Simulation summary

We ran ωB97X-D3(BJ) on an intermediate in the gas-phase exchange of ligands between VCl4 and AlI3 to give VCl3I and AlClI2 (doublet, with both the old and the new bonds, off the path) and found that its V–Cl distance (bond broken in the reaction) is 2.31 angstrom, its Mayer bond order (MBO) of the V–Cl bond cleaved during the reaction is 0.73, its Al–I distance (bond broken in the reaction) is 2.54 angstrom, its Mayer bond order (MBO) of the Al–I bond cleaved during the reaction is 0.82, its V–I distance (bond formed in the reaction) is 2.82 angstrom and its V-I Mayer bond order (bond formed by the reaction) is 0.63.